Computed values

C2N2S (space group Pbca), +3% biaxial strain in the (100) plane / r²SCAN+D3(BJ) / longest distance from N to its first shell of neighbours: 1.157 Å / strain normal to the (100) plane: -1.895 %
C5H4N2O2 (space group P21/m), -2% uniaxial strain along [010] / HSE06+D3 / longest distance from N to its first shell of neighbours: 1.332 Å / mean transverse strain: 0.033 %
C6H5FN2 (space group P-1), pressure: 3 GPa / r²SCAN+D3(BJ) / longest distance from N to its first shell of neighbours: 1.407 Å / change in volume: -14.14 %
C14H18Br2At2N2 (space group P-1), ε_[100] = +1.5%, uniaxial / r2SCAN / longest distance from N to its first shell of neighbours: 1.352 Å
C48H26N20 (space group P-1), pressure: 4.5 GPa / rVV10 / longest distance from N to its first shell of neighbours: 1.379 Å / change in volume: -15.27 %
C10H8BrN3O2 (space group P21/m), +1% biaxial strain in the (001) plane / r²SCAN+D3(BJ) / longest distance from N to its first shell of neighbours: 1.433 Å
Mg2PN3 (space group Cmc21) / HSE06 / longest distance from N to its first shell of neighbours: 1.684 Å
wurtzite-derived Zn2PN3, under biaxial strain of +1% in the (001) plane / HSE06 / longest distance from N to its first shell of neighbours: 1.709 Å / strain normal to the (001) plane: -0.597 %
ZrGeSiN4 (space group Imma) / r2SCAN / longest distance from N to its first shell of neighbours: 2.186 Å
NbVN2 (space group Pmm2), ε_[010] = +0.5%, uniaxial / r2SCAN / longest distance from N to its first shell of neighbours: 2.181 Å / mean transverse strain: -0.091 %
C34H28N4 (space group C2/m), pressure: 6 GPa / r²SCAN+D3(BJ) / longest distance from N to its first shell of neighbours: 1.152 Å / change in volume: -20.91 %
TaNbN2 (space group Imm2) / r2SCAN / longest distance from N to its first shell of neighbours: 2.233 Å
CH3N3O2Se (space group P-1), pressure: 6 GPa / r²SCAN+D3(BJ) / longest distance from N to its first shell of neighbours: 1.228 Å / change in volume: -17.97 %
Zr4N3 (space group Cmmm), under biaxial strain of +2.4% in the (001) plane / r2SCAN / longest distance from N to its first shell of neighbours: 2.348 Å / strain normal to the (001) plane: -1.566 %
Ba4Zn2PNAs2 (space group Pm), under biaxial strain of -1.5% in the (001) plane / r2SCAN / longest distance from N to its first shell of neighbours: 1.918 Å / strain normal to the (001) plane: 1.381 %
Hf4ZrTiN4O6 (space group Cm), pressure: 4 GPa / r2SCAN / longest distance from N to its first shell of neighbours: 2.200 Å / change in volume: -1.987 %